Formula; Space group; Case; Theory; Remark; Result
Cr2FeGa; F-43m; -; PBEsol+SOC; doubtful; "density of states within about 0.2 eV of the Fermi level 0.868 states/eV per atom; largest spin moment on one atom 1.252 μB; largest orbital moment on one atom, in size 0.030 μB"
Pd6AgAl2; Fmmm, #69; -; r²SCAN; -; "density of states within about 0.2 eV of the Fermi level 0.328 states/eV per atom; shear modulus (Hill average) 45.68 GPa; Young's modulus (Hill average) 125.4 GPa; Poisson's ratio (Hill average) 0.372; longitudinal speed of sound in a polycrystal 4.745 km/s; transverse speed of sound in a polycrystal 2.140 km/s"
Sc6FeAg2; Amm2; +0.8% biaxial strain in the (010) plane; LDA; -; density of states within about 0.2 eV of the Fermi level 1.605 states/eV per atom
BaLaFeBiO6; Cm, #8; -; r²SCAN; -; "density of states within about 0.2 eV of the Fermi level 0.084 states/eV per atom; spin polarisation near the Fermi level -32.96 %; largest spin moment on one atom 3.890 μB"
VFeCoGa; F-43m, #216; +0.8% uniaxial strain along [001]; r²SCAN; doubtful; "density of states within about 0.2 eV of the Fermi level 0.619 states/eV per atom; mean Fermi velocity 2.052 10⁵ m/s; spin polarisation near the Fermi level 56.52 %; largest spin moment on one atom 1.148 μB; energy relative to the unstrained cell 0.284 meV/atom; uniaxial stress, positive in tension 0.876 GPa"
CuInSn6; R-3, #148; -; r²SCAN; -; density of states within about 0.2 eV of the Fermi level 0.470 states/eV per atom
Sb2Ga2NAs3; P3m1, #156; -; PBEsol; -; density of states within about 0.2 eV of the Fermi level 0.307 states/eV per atom
Cu2AgSn6; C2/m, #12; on the lattice of Au2AgSn6; r²SCAN; doubtful: the k-mesh, or the interpolation on it, may be too coarse; density of states within about 0.2 eV of the Fermi level 0.397 states/eV per atom
NiH3; R-3c; -; r²SCAN; -; density of states within about 0.2 eV of the Fermi level 0.169 states/eV per atom
Ni2CuTe6; C2/m, #12; -; rVV10; -; "density of states within about 0.2 eV of the Fermi level 0.630 states/eV per atom; shear modulus (Hill average) 20.22 GPa; Young's modulus (Hill average) 53.97 GPa; Poisson's ratio (Hill average) 0.335; longitudinal speed of sound in a polycrystal 3.362 km/s; transverse speed of sound in a polycrystal 1.676 km/s"
Rb2NaFeH6; P-3m1, #164; -; PBEsol+SOC; -; "density of states within about 0.2 eV of the Fermi level 0.677 states/eV per atom; largest spin moment on one atom 1.099 μB; largest orbital moment on one atom, in size 0.235 μB"
WSn4C5; P3m1, #156; -; rSCAN; -; density of states within about 0.2 eV of the Fermi level 0.216 states/eV per atom
NiAl3; P63/mmc, #194; on the lattice of IrAl3; HSE03; -; density of states within about 0.2 eV of the Fermi level 0.392 states/eV per atom
Hf2Mg2C; R-3m; on the lattice of Hf2In2C; rMS-RPBEl; -; density of states within about 0.2 eV of the Fermi level 0.414 states/eV per atom
TiInBr6; R-3; -; WC; -; density of states within about 0.2 eV of the Fermi level 0.334 states/eV per atom
HfZr4N5; I4/mmm, #139; -; LAK; -; density of states within about 0.2 eV of the Fermi level 0.316 states/eV per atom